Computed values

rhombohedral InSe(0001) grown on tetragonal ZrO2(101); r2SCAN+rVV10; work of separation: 0.29 J/m^2; minimum interfacial distance: 3.13 Å; interfacial dipole shift: 0.00 eV
bilayer PbSb2S4; r2SCAN+rVV10 (remark: this method failed a lab check: work of separation); work of separation: 0.286 J/m^2
Ag2ZnSiS4(010) grown on hexagonal Si3N4(0001); r2SCAN+rVV10; work of separation: 1.64 J/m^2; minimum interfacial distance: 1.74 Å; interfacial dipole shift: 0.09 eV
P-3m1 Rb2PtC2(10-10) on P-3m1 BaMg2P2(0001); r2SCAN+rVV10; work of separation: 0.27 J/m^2; minimum interfacial distance: 2.95 Å; interfacial dipole shift: -1.61 eV